crystal & case & method & remark & result \\
\hline
a-In-Zn-O (cation ratio In:Zn = 1:1) & metal with a share of the trapped electrons at interstitial H (charge -1; with two electrons trapped on metals) & HSE06 on r2SCAN geometries & such values missed their lab check; a learned potential made the glass; most sites may ionize in a larger cell; most sites include a lasting rearrangement of the glass; most sites are probably less stable than at charge +1 & average magnitude of C_Q(⁶⁷Zn) over 13 such Zn sites 17.2 MHz; minimum absolute nuclear quadrupole coupling constant C_Q of zinc-67 among 13 sites where that atom is zinc 9.9 MHz; max abs(C_Q) of ⁶⁷Zn over 13 sites where the atom is Zn 29.6 MHz; 1σ spread in the magnitude of C_Q(⁶⁷Zn) across 13 Zn sites 6.2 MHz \\
amorphous indium gallium zinc oxide with an atomic ratio of In:Ga:Zn = 1:1:4 & metal atom (of those within 4 Å) whose 1s level changes most at an O vacancy (charge +2) & r2SCAN & such values missed their lab check; a learned potential made the glass; some sites include a lasting rearrangement of the glass & average magnitude of C_Q(⁶⁷Zn) over 17 such Zn sites 46.2 MHz; minimum absolute nuclear quadrupole coupling constant C_Q of zinc-67 among 17 sites where that atom is zinc 19.0 MHz; max abs(C_Q) of ⁶⁷Zn over 17 sites where the atom is Zn 55.3 MHz; 1σ spread in the magnitude of C_Q(⁶⁷Zn) across 17 Zn sites 10.5 MHz; ⁶⁷Zn NQCC magnitude abs(C_Q), averaged over the 13 sites where it is bonded to 3 O 50.6 MHz \\
amorphous indium gallium zinc oxide with an atomic ratio of In:Ga:Zn = 3:1:2 & metal atom (of those within 4 Å) whose 1s level changes most at interstitial H (charge +1) & HSE06 on r2SCAN geometries & such values missed their lab check; a learned potential made the glass; some sites include a lasting rearrangement of the glass & average magnitude of C_Q(⁶⁷Zn) over 11 such Zn sites 22.5 MHz; minimum absolute nuclear quadrupole coupling constant C_Q of zinc-67 among 11 sites where that atom is zinc 8.0 MHz; max abs(C_Q) of ⁶⁷Zn over 11 sites where the atom is Zn 27.8 MHz; 1σ spread in the magnitude of C_Q(⁶⁷Zn) across 11 Zn sites 5.9 MHz; ⁶⁷Zn NQCC magnitude abs(C_Q), averaged over the 7 sites where it is bonded to 4 O 24.6 MHz; ⁶⁷Zn NQCC magnitude abs(C_Q), averaged over the 4 sites where it is bonded to 5 O 18.9 MHz \\
amorphous In-Ga-Zn oxide (In:Ga:Zn = 2:3:1) & nearest metal to an H on metal at interstitial H (charge -1) & r2SCAN & such values missed their lab check; a learned potential made the glass; some sites include a lasting rearrangement of the glass; most sites probably have a lower form & average magnitude of C_Q(⁶⁷Zn) over 6 such Zn sites 22.1 MHz; minimum absolute nuclear quadrupole coupling constant C_Q of zinc-67 among 6 sites where that atom is zinc 7.8 MHz; max abs(C_Q) of ⁶⁷Zn over 6 sites where the atom is Zn 41.4 MHz; 1σ spread in the magnitude of C_Q(⁶⁷Zn) across 6 Zn sites 12.6 MHz; average absolute quadrupolar coupling constant C_Q of Zn-67, 3 sites bonded to 3 O and 1 H 26.1 MHz; average absolute quadrupolar coupling constant C_Q of Zn-67, 3 sites bonded to 4 O and 1 H 18.0 MHz \\